- diamond cubic silicon (Fd3̄m, #227), Reᵢ center, total spin moment of 0 μB in the +1 charge state and 1 μB in the 0 charge state: DD-r2SCAN (remark: from an extrapolated curve; such barriers missed their lab check, and real ones can be far lower) electron capture barrier Eb (classical, CCD, initial charge state q = +1) 2.41 eV
- wurtzite gallium nitride (P6₃mc, #186), As_{Ga} center, total spin moment of 0 μB in the +2 charge state and 1 μB in the +1 charge state: hybrid DFT (HSE06) (remark: one charge is never the lowest (negative U); from an extrapolated curve; such barriers missed their lab check, and real ones can be far lower) electron capture barrier Eb (classical, CCD, initial charge state q = +2) 0.15 eV, Marcus barrier for electron capture in charge state +2 0.19 eV, ΔEb for h⁺ capture (Marcus), initial charge state +1 0.76 eV
- beta-Si3N4 (P63/m), Y on Si's site, net spin 1 μB at charge -2 and 0 μB at charge -3, in a metastable form at charge -2: hybrid DFT (HSE06) (remark: one charge is never the lowest (negative U); such barriers missed their lab check, and real ones can be far lower) electron capture barrier Eb (classical, CCD, initial charge state q = -2) 0.21 eV, Marcus barrier for electron capture in charge state -2 0.15 eV, ΔEb for h⁺ capture (Marcus), initial charge state -3 1.39 eV
- 4H-SiC (P63mc), interstitial Au, net spin 1 μB at charge +2 and 0 μB at charge +1, in a metastable form at charge +1: hybrid DFT (HSE06) (remark: from an extrapolated curve; such barriers missed their lab check, and real ones can be far lower) classical hole capture barrier at charge +1 from the configuration coordinate diagram 0.02 eV
- quartz (silica) (P3₂21, #154), Vac_{O}–B_{Si} pair, total spin moment of 1 μB in the 0 charge state and 0 μB in the -1 charge state: DFT (r2SCAN) (remark: the pair isn't bound at some charges; one vibration describes it poorly; such barriers missed their lab check, and real ones can be far lower) electron capture barrier Eb (classical, CCD, initial charge state q = 0) 0.08 eV, Marcus barrier for electron capture in charge state 0 0.00 eV, classical hole capture barrier at charge -1 from the configuration coordinate diagram 0.77 eV, ΔEb for h⁺ capture (Marcus), initial charge state -1 0.53 eV
- monoclinic hafnia, Be_{Hf} center, total spin moment of 0 μB in the 0 charge state and 1 μB in the -1 charge state, with a metastable structure in the 0 charge state: hybrid DFT (HSE06) (remark: it has rearranged away from the named sites; the same atoms are lower as another defect; one charge is never the lowest (negative U); the host also self-traps holes; such barriers missed their lab check, and real ones can be far lower) classical hole capture barrier at charge -1 from the configuration coordinate diagram 0.41 eV
- alpha-aluminum oxide (R3̄c, #167), Vac_{O} center, total spin moment of 0 μB in the 0 charge state and 1 μB in the -1 charge state: DD-r2SCAN (remark: one charge is never the lowest (negative U); from an extrapolated curve; such barriers missed their lab check, and real ones can be far lower) electron capture barrier Eb (classical, CCD, initial charge state q = 0) 0.07 eV, Marcus barrier for electron capture in charge state 0 0.08 eV
- monoclinic zirconium dioxide (P2₁/c, #14), Rh_{Zr} center, total spin moment of 0 μB in the -1 charge state and 1 μB in the -2 charge state: DD-r2SCAN (remark: one charge is never the lowest (negative U); such barriers missed their lab check, and real ones can be far lower) electron capture barrier Eb (classical, CCD, initial charge state q = -1) 0.08 eV, Marcus barrier for electron capture in charge state -1 0.02 eV
- InGaZnO4 (P2/m), N on O's site, with its cations ordered, on the O site with 3 In + 1 Zn neighbours at a mean 2.12 Å, net spin 0 μB at charge +5 and 1 μB at charge +4: DD-r2SCAN (remark: it has rearranged away from the named sites; an unsure charge correction; from an extrapolated curve; such barriers missed their lab check, and real ones can be far lower) electron capture barrier Eb (classical, CCD, initial charge state q = +5) 0.50 eV
- diamond (carbon), Os_{C} center, total spin moment of 1 μB in the +1 charge state and 0 μB in the 0 charge state: hybrid DFT (HSE06) (remark: from an extrapolated curve; such barriers missed their lab check, and real ones can be far lower) classical hole capture barrier at charge 0 from the configuration coordinate diagram 0.87 eV
- hexagonal lanthana, Zn_{La} center, total spin moment of 1 μB in the -2 charge state and 0 μB in the -3 charge state: hybrid DFT (HSE06) (remark: one charge is never the lowest (negative U); such barriers missed their lab check, and real ones can be far lower) electron capture barrier Eb (classical, CCD, initial charge state q = -2) 0.03 eV, Marcus barrier for electron capture in charge state -2 0.03 eV